Computed values

## LaRu2Sb2 (space group I4/mmm, #139), (101) surface, 8.2 Å film
N12 results
calculated band gap: 0.00 eV

## CsNa2Bi (space group Pmmn), neutral Cs vacancy, 32-atom cell, from the pure elements
PET-OMat-S (machine-learned potential) results
E_f: 1.26 eV

## CaY4Rh5 (space group P4/mmm, #123)
LDA (VWN) results
density of states within about 0.2 eV of the Fermi energy: 0.466 states/eV per atom

## ZnGa2SiAs4 (space group I-42m)
rSCAN results
formation energy: -0.37 eV per atom

## Ca3MnN4 (space group Pmn21, #31), Na_Ca (site 1 of 2), 1 in 12
r²SCAN results
ΔE_sub: 1.98 eV

## ordered Cd0.2Hg0.8Te (space group I-4m2, #119), (100) surface, 4.6 Å film
r²SCAN results
CBM depth below vacuum: 3.69 eV

## Ba2Pt2Al (space group R-3m, #166), (10-10) surface, 3.8 Å film
PBEsol results
remark: doubtful: the cells may differ in a second way, such as a distortion that only some of them made, so their differences needn't come from the stated change
surface energy σ: 0.57 J/m²

## tin ditelluride (SnTe2) (space group P-3m1, #164), (0001) surface, 22.8 Å film
MS-PBEl results
remark: doubtful: it includes the strain energy of another functional's geometry
surface energy σ: 0.03 J/m²